DFT results

Li4S3OH4 in Pm by RPA@r2SCAN (remark: doubtful: the cell and its end members may not have kept one structure) => energy of mixing ΔE$_{mix}$ (reference states: LiOH and LiSH, both in space group Ama2) 23.59 meV atom⁻¹